* RbC2N2Br [C2/m]: evGW@r²SCAN computed band gap 9.08 eV
* barium silver bromide (BaAg2Br8) [I422, tetragonal]: optB88-vdW formation energy -0.98 eV per atom
* Li2H6PtO6 [P-3, trigonal]: HSE06+D3 lowest optical phonon at the zone centre (negative if imaginary) 159.8 cm⁻¹
* radium zirconium oxide (RaZrO3) [Pm-3m, cubic]: LDA lowest optical phonon at the zone centre (negative if imaginary) 117.8 cm⁻¹, mean electronic relative permittivity 5.001, long-wavelength refractive index (mean over directions) 2.236, birefringence (extraordinary less ordinary index) 0.000